* H-covered Si0.75Ge0.25(001)-2×1, strained to the lattice of Si (−1.0%), reaction SiCl2(g) + H* → SiHCl2* (insertion in a surface bond) at a surface Si atom, 2.36 nm² cell: RPBE//r2SCAN+rVV10 (remark: not checked against measurements; one random arrangement of the alloy) adsorption energy of the reactant before it reacts (negative values mean binding) 0.29 eV, reaction energy relative to the separated reactants -1.18 eV
* Si(111), with one H on each top Si atom, etch step (*Si)2SiF2 + HCl(g) → (*Si)SiClF2 + *SiH (HCl breaking the Si-Si back bond; once the site has reacted with 1 HF), 1.15 nm² cell: rev-vdW-DF2//r2SCAN+rVV10 (remark: not checked against measurements) ΔE_ads before reaction (negative if bound) -0.20 eV, reaction energy from the separated reactants to the product -0.58 eV
* low-cristobalite SiO2(101) surface with 4.9 F per 100 Å², etch step (*O)3SiF + HCl(g) → (*O)2SiClF + *OH (HCl breaking the Si-O back bond), computational cell spanning 1.63 nm² in the surface plane: HSE06-D3(BJ)//r2SCAN+rVV10 (remark: not checked against measurements) ΔE_ads prior to reaction (< 0 when bound) -0.20 eV, reaction energy from separated reactants to product 0.78 eV, ΔEr for the best of the sites examined (separated reactants to product) 0.19 eV
* vicinal 4H-SiC(0001) surface with bilayer steps and H termination, reaction SiCl2(g) + H* → SiHCl2* (insertion in a surface bond) at a surface C atom at a step's edge, cell cross-section 2.62 nm² parallel to the surface: ωB97M-V//r2SCAN+rVV10 with a CCSD(T) cluster correction (remark: not checked against measurements) adsorption energy of the reactant before it reacts (negative values mean binding) -0.46 eV, reaction energy relative to the separated reactants -1.34 eV
* NiCl2(10-14), ligand transfer Cl* + Zn(C2H5)2 → C2H5* + ZnCl(C2H5), which hands C2H5 to a top Ni atom (originally bonded to 5 Cl), simulation cell with a 1.44 nm² cross-section parallel to the surface: rev-vdW-DF2//r2SCAN+rVV10 (remark: not checked against measurements) ΔE_ads before reaction (negative if bound) -0.75 eV, ΔE (separated reactants → separated products, most stable surface structure found) 0.25 eV
* otherwise H-covered Si(001)-2×1, reaction BCl3(g) → BCl2* + Cl* (dissociative adsorption; BCl2 goes to the Ge atom and Cl to the Si atom) at the two atoms of one dimer (bare Si and bare Ge), 2.36 nm² cell: rev-vdW-DF2//r2SCAN+rVV10 (remark: not checked against measurements) adsorption energy of the reactant before it reacts (negative values mean binding) -0.38 eV, reaction energy relative to the separated reactants -1.82 eV
* bare Ge(100), with buckled dimers (p(2×2)), reaction MoO2Cl2 → MoO2Cl* + Cl* (dissociative adsorption), 1.28 nm² cell: rev-vdW-DF2//r2SCAN+rVV10 (remark: not checked against measurements) adsorption energy of the reactant before it reacts (negative values mean binding) -1.22 eV, reaction energy relative to the separated reactants -1.56 eV, energy of reaction from isolated reactants to product, at the best site identified -1.67 eV
* (10-10)-oriented β-Si3N4 covered by NH2 and NH species at respective areal densities of 4.5 and 4.5 per nm², etch step (*N)3Si(NH2) + H2O(g) → (*N)2Si(NH2)(OH) + *NH (H2O breaking the Si-N back bond), computational cell spanning 1.32 nm² in the surface plane: HSE06-D3(BJ)//r2SCAN+rVV10 with a CCSD(T) cluster correction (remark: not checked against measurements) ΔE_ads prior to reaction (< 0 when bound) -0.57 eV